Formula	System	Functional	Remark	Result
Al2O3 on GaN(0001)	Ga atom (bonded to 1 H at 1.77 Å, 3 N at 1.98 to 2.09 Å and 1 O at 2.04 Å; bonded to the added H; 0.7 Å into the GaN from the interface at the Ga face (0001) of GaN) at interstitial H (charge -1; 0.1 Å into the amorphous Al2O3 from the interface at the Ga face (0001) of GaN) in a stack	r2SCAN ΔSCF on HSE06 geometries	atoms' shifts narrowly missed their lab check; one small model of the interface; the glass has partly ordered	E$_B$(Ga 2p, with defect) − E$_B$(Ga 2p, same atom without defect) -0.82 eV
InGaZnO$_4$ (amorphous, quench rate = 3 K/ps)	metal with a share of the trapped electrons at an O vacancy holding one H (charge -1; with two electrons trapped on metals)	LAK ΔSCF on r2SCAN geometries	not checked against measurements; a learned potential made the glass; without the cell's charged background, about 0.2 eV higher per unit of positive charge; some sites may ionize in a larger cell; some sites include a lasting rearrangement of the glass; most sites are probably less stable than at charge +1	average Ga 2p binding energy shift for 24 sites occupied by Ga, with respect to the Ga average in the defect-free film -0.54 eV; min. ΔBE(Ga 2p) (24 Ga sites, vs. mean Ga BE of the defect-free film) -1.01 eV; Ga 2p core-level binding energy shift relative to the Ga average in the defect-free film (maximum over 24 sites where the atom is Ga) -0.17 eV; average In 3d binding energy shift for 23 sites occupied by In, with respect to the In average in the defect-free film -0.32 eV; min. ΔBE(In 3d) (23 In sites, vs. mean In BE of the defect-free film) -0.61 eV; In 3d core-level binding energy shift relative to the In average in the defect-free film (maximum over 23 sites where the atom is In) 0.14 eV
amorphous In-Ga-Zn oxide (In:Ga:Zn = 1:2:1)	Ga atom (with a share of the trapped electrons; neighbours O at 1.92, 1.92 and 1.99 Å; nearest metal Zn at 2.44 Å; 1.73 Å from the defect) at an O vacancy holding one H (charge -1; as H on metal; the missing O was bonded to 2 In and 1 Ga; nearest metals Zn at 1.6 Å, Ga at 1.7 Å, In at 2.3 Å, In at 2.5 Å and In at 3.7 Å)	r2SCAN ΔSCF	not checked against measurements; a learned potential made the glass; metals trap two of the electrons, and in HSE06 such forms are almost never as stable as charge +1; without the cell's charged background, about 0.2 eV higher per unit of positive charge	ΔBE(Ga 2p) relative to the Ga mean in the defect-free film -0.68 eV
amorphous ternary oxide containing indium and gallium in a mole ratio of 1 to 5	random atom, no defects	r2SCAN ΔSCF	not checked against measurements; a learned potential made the glass	mean Ga 2p binding energy of 16 sites minus that of all Ga atoms in the defect-free film -0.02 eV; Ga 2p BE shift vs. the defect-free film's Ga mean (lowest of 16 sites) -0.51 eV; highest Ga 2p core-level shift among 16 sites, relative to the mean Ga 2p binding energy of the defect-free film 0.30 eV; site-to-site variation (1σ) in the Ga 2p core-level shift across 16 sites 0.22 eV; mean Ga 2p binding energy of the 7 sites bound to 4 O minus that of all Ga atoms in the defect-free film 0.05 eV; mean Ga 2p binding energy of the 8 sites bound to 5 O minus that of all Ga atoms in the defect-free film -0.13 eV
amorphous Ga2O3	Ga atom (neighbours O at 1.80, 1.82, 1.82 and 1.88 Å; nearest metal Ga at 2.89 Å; 2.51 Å from the defect) at interstitial H (charge +1; as a hydroxyl; nearest metals Ga at 2.5 Å, Ga at 2.5 Å, Ga at 2.8 Å, Ga at 2.9 Å and Ga at 3.2 Å)	LAK ΔSCF on r2SCAN geometries	not checked against measurements; a learned potential made the glass; includes a lasting rearrangement of the glass; without the cell's charged background, about 0.2 eV higher per unit of positive charge	ΔBE(Ga 2p) relative to the Ga mean in the defect-free film 0.46 eV
amorphous phase of In-Ga-Zn-O with 3:1:2 cation stoichiometry	Ga atom (neighbours O at 1.86, 1.91, 1.98 and 2.13 Å; H at 1.66 Å; nearest metal Zn at 3.15 Å; 1.66 Å from the defect) at an O vacancy holding two H (charge 0; as two H on metals; the missing O was bonded to 2 In, 1 Ga and 1 Zn; nearest metals In at 2.0 Å, In at 2.2 Å, Ga at 2.3 Å, Zn at 2.8 Å and Ga at 3.3 Å)	r2SCAN ΔSCF	not checked against measurements; a learned potential made the glass; includes a lasting rearrangement of the glass	ΔBE(Ga 2p) relative to the Ga mean in the defect-free film 0.05 eV
SiO$_2$ on the polar planes of GaN	Ga atom (bonded to 2 N at 2.14 to 2.17 Å with an angle of 96°; 2.3 Å from the defect's centre; 0.2 Å into the GaN from the interface at the Ga face (0001) of GaN) at an N vacancy (charge -1; 1.3 Å into the GaN from the interface at the Ga face (0001) of GaN) in a stack	HSE06 ΔSCF	atoms' shifts narrowly missed their lab check; one small model of the interface; atoms move off their sites	E$_B$(Ga 2p, with defect) − E$_B$(Ga 2p, same atom without defect) -2.03 eV
amorphous In-Ga-Zn oxide (In:Ga:Zn = 1:4:1)	Ga atom (neighbours O at 1.92, 1.94, 1.97, 2.00, 2.03 and 2.26 Å; nearest metal Ga at 2.74 Å), defect-free, quenched sample 8	r2SCAN ΔSCF	not checked against measurements; a learned potential made the glass	ΔBE(Ga 2p) relative to the Ga mean in the defect-free film -0.10 eV
amorphous ternary oxide containing gallium and zinc in a mole ratio of 5 to 1	Ga atom (neighbours O at 1.84, 1.84, 1.87 and 1.87 Å; nearest metal Ga at 2.92 Å; 2.0 Å from the defect) at an O vacancy (charge +2; the missing O was bonded to 3 Ga; nearest metals Ga at 1.8 Å, Ga at 2.0 Å, Ga at 2.4 Å, Ga at 3.2 Å and Ga at 3.2 Å)	r2SCAN ΔSCF	not checked against measurements; a learned potential made the glass; without the cell's charged background, about 0.2 eV higher per unit of positive charge	ΔBE(Ga 2p) relative to the Ga mean in the defect-free film 0.43 eV
amorphous Ga-Zn oxide (Ga:Zn = 2:1)	Ga atom (neighbours O at 1.84, 1.85 and 1.91 Å; H at 1.57 Å; nearest metal Zn at 2.96 Å; 1.57 Å from the defect) at interstitial H (charge -1; as H on metal; nearest metals Ga at 1.6 Å, Ga at 2.7 Å, Zn at 2.8 Å, Zn at 3.0 Å and Ga at 3.0 Å)	r2SCAN ΔSCF	not checked against measurements; a learned potential made the glass; usually not the lowest form at this charge; includes a lasting rearrangement of the glass; without the cell's charged background, about 0.2 eV higher per unit of positive charge	ΔBE(Ga 2p) relative to the Ga mean in the defect-free film -0.44 eV
m-zirconium(IV) oxide	Ga-Ga pair (Ga$_{\mathrm{Zr}}$–Ga$_{\mathrm{Zr}}$), charge 0, atom: Ga with 5 O at 1.88 to 2.35 Å, part of the defect	r2SCAN ΔSCF	such values missed their lab check, which had only other elements	Ga 2p core-level binding energy shift relative to substitutional Ga on the Zr site in charge state -1 0.45 eV; Ga 2p initial-state CLS vs. Ga_Zr (q = -1) 0.42 eV; final-state relaxation contribution to the Ga 2p BE shift (reference: Ga on the Zr sublattice at charge -1) 0.03 eV
amorphous phase of In-Ga-Zn-O with 3:2:1 cation stoichiometry	Ga atom (neighbours O at 1.83, 1.88 and 1.89 Å; H at 1.58 Å; nearest metal In at 3.07 Å; 1.58 Å from the defect) at an O vacancy holding two H (charge 0; as two H on metals; the missing O was bonded to 2 In and 2 Ga; nearest metals Ga at 1.6 Å, Ga at 1.9 Å, In at 2.9 Å, In at 3.4 Å and In at 3.5 Å)	LAK ΔSCF on r2SCAN geometries	not checked against measurements; a learned potential made the glass; includes a lasting rearrangement of the glass	ΔBE(Ga 2p) relative to the Ga mean in the defect-free film 0.11 eV